Computed values

Calculations on the aqueous species Ti(NH2OH)(H2O)5³⁺ (octahedral, doublet, ligand bound by 1 O on N, protonated at amine N; ligand, in any protonation state: hydroxylamine) with B3LYP-D4/C-PCM with no outer waters yield a highest harmonic vibrational frequency of 3814 cm⁻¹.
Calculations on [Ge(C3H2O4)2(OH)(H2O)]- in aqueous media (octahedral, singlet, ligand bound by 4 carboxyl O; ligand, in any protonation state: malonate) with B3LYP-D4/C-PCM with no outer waters yield a highest harmonic vibrational frequency of 3798 cm⁻¹.
With B3LYP-D4/C-PCM with no outer waters, we obtain for the aqueous species Ga(C10H8N2)(H2O)4³⁺ (octahedral, singlet, ligand bound by 2 ring N; ligand, in any protonation state: 2,2′-bipyridine) a highest harmonic vibrational frequency of 3787 cm⁻¹.
With B3LYP-D4/C-PCM with no outer waters, we obtain for aqueous [TiO(C2H4O2)(OH)2]²⁻ (distorted square pyramidal, singlet, ligand bound by 2 alcohol O; ligand, in any protonation state: ethylene glycol) a highest harmonic vibrational frequency of 3818 cm⁻¹.
Calculations on [CeF2(H2O)7]²⁺(aq) (tricapped trigonal prismatic, singlet) with B3LYP-D4/C-PCM with no outer waters yield a highest harmonic vibrational frequency of 3836 cm⁻¹.
Calculations on [Ge(C6H5O3)(OH)4]- in aqueous media (octahedral, singlet, ligand bound by 1 carbonyl O and 1 phenolic O; ligand, in any protonation state: maltolate) with B3LYP-D4/C-PCM with no outer waters yield a highest harmonic vibrational frequency of 3817 cm⁻¹.
With B3LYP-D4/C-PCM with no outer waters, we obtain for aqueous-phase [Y(C3H2O4)(OH)(H2O)4] (pentagonal bipyramidal, singlet, ligand bound by 2 carboxyl O; ligand, in any protonation state: malonate) a highest harmonic vibrational frequency of 3897 cm⁻¹.